Computed values

formula; symmetry; system; method; result
TiWRuC; No. 187; -; OFR2; density of states within about 0.2 eV of the Fermi level 0.508 states/eV per atom
BaN2; No. 15; -; GAM; density of states within about 0.2 eV of the Fermi level 0.539 states/eV per atom
TiMoC; No. 8; -; LDA; density of states within about 0.2 eV of the Fermi level 0.517 states/eV per atom
Ag5Si; No. 189; -; GGA-PBEsol; "density of states within about 0.2 eV of the Fermi level 0.337 states/eV per atom; Drude plasma energy (mean over directions) 6.840 eV; Drude plasma energy (in the basal plane) 6.455 eV; Drude plasma energy (along c) 7.549 eV; resistivity times mean free path, ρλ (mean over directions) 10.06 10⁻¹⁶ Ω m²; resistivity times mean free path, ρλ (in the basal plane) 10.46 10⁻¹⁶ Ω m²"
VTi2SiC4; No. 156; uniaxial strain ε = -0.5% along [11-20]; vdW-DF-cx; density of states within about 0.2 eV of the Fermi level 0.346 states/eV per atom
VPbO2; No. 166; uniaxial strain ε = +1% along [11-20]; GGA-PBEsol; "density of states within about 0.2 eV of the Fermi level 0.933 states/eV per atom; mean Fermi velocity 2.264 10⁵ m/s; spin polarisation near the Fermi level 89.36 %; largest spin moment on one atom 1.476 μB; energy relative to the unstrained cell -0.679 meV/atom; uniaxial stress, positive in tension 0.003 GPa"
Y2CdCu3; No. 99; -; HSE03+SOC; density of states within about 0.2 eV of the Fermi level 0.270 states/eV per atom
FePt2Ni; P4/mmm; -0.75% uniaxial strain along [001]; r²SCAN; "density of states within about 0.2 eV of the Fermi level 0.575 states/eV per atom; mean Fermi velocity 4.376 10⁵ m/s; spin polarisation near the Fermi level -54.09 %; largest spin moment on one atom 3.494 μB; energy relative to the unstrained cell 0.396 meV/atom; uniaxial stress, positive in tension -1.359 GPa"
YScAu2Ga2; No. 164; -; GGA-PBEsol; "density of states within about 0.2 eV of the Fermi level 0.440 states/eV per atom; shear modulus (Hill average) 57.01 GPa; Young's modulus (Hill average) 145.1 GPa; elastic constant C11 230.9 GPa; elastic constant C12 97.37 GPa; elastic constant C13 52.83 GPa"
Sc3ZrSn2; P-4m2; -; LDA; density of states within about 0.2 eV of the Fermi level 0.757 states/eV per atom
LaRh2PtB; No. 123; at the lattice parameters of YRh2PtB; r²SCAN-L; density of states within about 0.2 eV of the Fermi level 0.180 states/eV per atom
TaV2N; No. 12; -; HSE; "density of states within about 0.2 eV of the Fermi level 0.349 states/eV per atom; mean Fermi velocity 4.183 10⁵ m/s; shear modulus (Hill average) 120.6 GPa; Young's modulus (Hill average) 314.2 GPa; Poisson's ratio (Hill average) 0.303; longitudinal speed of sound in a polycrystal 6.488 km/s"